First-principles data

LiCuCl2 (space group R-3m, rhombohedral), pressure: 9 GPa
functional: GGA-PBE
harmonic mean of the directional hole effective masses: 1.433 m0

Sb6C5O5 (space group Cm, monoclinic)
functional: GGA-PBEsol
length of lattice vector a: 14.04 Å
length of lattice vector b: 3.461 Å
unit-cell edge length c: 10.15 Å
mass density: 6.369 g/cm^3
average nearest-neighbor distance: 1.996 Å
angle between the a and c axes of the conventional cell: 113.1 degrees